Within rev-vdW-DF2, an ordered monolayer of the thiol C6HF5S (R-SH → RS* + H*, R = pentafluorophenyl, H* on a surface anion) on clean (-111) surface of monoclinic ZrO2 (2.25 molecules per nm², 1 per cell) (remark: not checked against measurements) is found to have a grafting energy per molecule from the vapour onto the ungrafted surface (favourable when negative) of -1.97 eV and a ΔE_rxn per unit area (vs uncoated surface + gas, negative if exothermic) of -4.4 eV/nm². SiF2CH3* → CH3* + SiF2* on Pt(111) was studied in rev-vdW-DF2 (remark: this method missed its lab check), where its activation energy (Ea) relative to the adsorbed reactant state equals 0.51 eV. Within ωB97X-D3(BJ), an intermediate of the gas-phase silylation Rh(acac)(cod) + SiHCl3 → Rh(SiCl3)(cod) + Hacac (singlet, whose only reacting bonds are the old Rh-O and the new Rh-Si; Hacac: acetylacetone (enol), acac: acetylacetonate, cod: 1,5-cyclooctadiene) is found to have an entropy change from the isolated reactants at 298 K and 1 bar of -182.0 J/(mol K), a r_Rh–H (extra reactant–reactant bond) of 1.54 Å, a Mayer bond order (MBO) of the additional Rh–H bond linking the reactants of 0.81 and a total Hirshfeld charge of the reactant 1 fragment of 0.25 e. Within hybrid DFT (HSE06), the Mg–Ta complex (Mg_Hf–Ta_Hf) in hafnium zirconium oxide (HfZrO4) (space group Pc) (polar orthorhombic phase, Hf and Zr in alternate (001) planes, charge -2, spin 1/2, about C1 symmetry, nucleus: O with 1 Ta at 2.05 Å, 1 Zr at 2.13 Å and 1 Hf at 2.16 Å, 2.05 Å from the atom with the most spin) is found to have a ¹⁷O hyperfine coupling (Axx + Ayy + Azz)/3 of 4.09 MHz, an electron–nuclear dipolar coupling constant T for ¹⁷O (A∥ = A_iso + 2T) of -3.39 MHz, an eQV_zz/h at the ¹⁷O nucleus of 2.61 MHz, an asymmetry parameter of the electric-field-gradient (EFG) tensor of 0.16, a Voronoi atomic spin population ρ of 0.040 electrons and a s contribution to the site's PAW-sphere spin magnetisation of -0.001 electrons.